DFT results

Cu3GeSe4(001) surface in I-42m, no. 121 / r²SCAN+rVV10 / E_surf: 0.66 J m⁻²
Sc3MoN4 in I-43m, no. 217 / r2SCAN / magnetic moment per atom: 0.00 μB/atom
Ba3ZrF10 in Cmcm, no. 63 / HSE06 / calculated VBM–CBM gap: 8.28 eV
Ni2Ru in Immm, no. 71 / OFR2 / cell volume per atom: 11.4 Å3/atom
Dy2O2(CO3) in Cmcm, no. 63 / HSE06 (remark: 4f moments left out) / magnetic moment per atom: 0.00 μB/atom
HfSb in Cmcm, no. 63 / r2SCAN / width of the spectral range with hyperbolic behavior: 0.00 eV / CIELAB chroma C*ab: 2 / CIE L*: 75 / a* (CIE 1976 L*a*b*): 1 / b* value: 2 / lowest principal plasma energy: 2.22 eV
Mn3TeO6 in R-3, no. 148 / r2SCAN / theoretical density: 5.36 g cm⁻³ / E_compound − E_competing phases: 125 meV/atom / cohesive energy of the solid: 4.58 eV per atom; vs measured: density = 5.31 g/cm³ (Mg3TeO6 type, X-ray density)
AgAlBr4 in P-42c, no. 112 / r2SCAN / bulk elastic modulus: 9 GPa